{"compound": "simple cubic Po(311) surface", "system": "7.0 Å film", "method": "r2SCAN", "DOS within ~0.2 eV of E_F [states/eV per atom]": 0.640}
{"compound": "ScMnF5", "space_group": "C2/c", "method": "r2SCAN", "maximum local spin moment [μB]": 4.341}